DFT results

When ordered InP0.2As0.8 (010) in Imm2 (10.7 Å film) is calculated with DFT-PBEsol, the electron affinity is 4.18 eV. When ordered CdS0.8Se0.2 (11-20) in R-3m (7.7 Å film) is calculated with DFT (r2SCAN), the electron affinity is 4.73 eV. When the (11-20) surface of Li2UN2 in P-3m1 (3.4 Å film) is calculated with hybrid DFT (HSE06) (remark: doubtful), the electron affinity is 2.10 eV. When lithium zirconate (010) in Cmmm (9.5 Å film) is calculated with DFT (r2SCAN), the electron affinity is 2.04 eV. When Cs2PdTe2 (010) in Immm (16.4 Å film) is calculated with HSEsol+SOC, the electron affinity is 3.15 eV. When the (11-20) surface of SrMnTeO6 in P312 (7.6 Å film) is calculated with BEEF-vdW, the electron affinity is 5.38 eV. We ran r²SCAN+rVV10 on LaCN2F (110) in P21/m (6.3 Å film) (remark: doubtful: the cells may differ in a second way, such as a distortion that only some of them made, so their differences needn't come from the stated change) and found that its electron affinity is 1.72 eV. When the (11-20) surface of Ce2N2Se in P-3m1 (3.9 Å film) is calculated with HSE12, the electron affinity is 2.35 eV. We ran r²SCAN+D3(BJ) on LaYO4 (010) in Cm (7.9 Å film) and found that its electron affinity is 0.80 eV. When the (100) surface of KGeF3 in P21/m (13.5 Å film) is calculated with r²SCAN+SOC, the electron affinity is 1.25 eV. We ran hybrid DFT (HSE06) on bismuth selenide (100) in P21/m (7.2 Å film) and found that its electron affinity is 4.36 eV. When lead metastannate (100) in C2/m (18.8 Å film) is calculated with MVS, the electron affinity is 4.31 eV.